Calculated properties

compound & system & method & remark & result \\
\hline
bare, unpassivated (0001) surface of the α polymorph of Al$_2$O$_3$ & surface Al atom (bonded to 6 O; 0.6 Å below the adsorbate-free surface's top heavy atom) beside intact adsorbed AlEt3, areal coverage of 0.73 per square nanometer & HSE06 ΔSCF on r²SCAN+rVV10 geometries & its lab check passed, but had no case like this; at best metastable, as a reacted form is lower & Al 2p3/2 CLS relative to the substrate component 0.04 eV \\
clean (110)-oriented RuAl surface & surface Al atom (bonded to 6 Ru and 2 Al, and to Nb of the adsorbate; 0.3 Å below the adsorbate-free surface's top heavy atom) beside intact adsorbed NbCl5, areal coverage of 1.00 per square nanometer & r²SCAN ΔSCF on r²SCAN+rVV10 geometries & its lab check passed, but had no case like this; at best metastable, as a reacted form is lower & Al 2p3/2 CLS relative to the substrate component -0.27 eV; initial-state component of the Al 2p3/2 binding energy shift with respect to the substrate line -0.14 eV; screening component of the substrate-referenced aluminum 2p3/2 binding-energy shift -0.13 eV \\
clean (10$\bar{1}$0)-oriented AlN surface & surface Al atom (bonded to 3 N, and to Cl of the adsorbate; 0.1 Å above the adsorbate-free surface's top heavy atom) beside reacted BCl3 (split into BCl2 (on Al and N) and Cl (on Al)), areal coverage of 1.08 per square nanometer & HSE06 ΔSCF on r²SCAN+rVV10 geometries & its lab check passed, but had no case like this; other products may be lower & Al 2p3/2 CLS relative to the substrate component 0.18 eV \\
clean (110)-oriented NiAl surface & surface Al atom (bonded to 6 Ni and 4 Al, and to C of the adsorbate; level with the adsorbate-free surface's top heavy atom) beside reacted GaEt3 (split into C4H10Ga (on Al and Ni) and C2H5 (on Al and Ni)), areal coverage of 1.08 per square nanometer & PBEsol ΔSCF on r²SCAN+rVV10 geometries & its lab check passed, but had no case like this; other products may be lower & Al 2p3/2 CLS relative to the substrate component 0.07 eV \\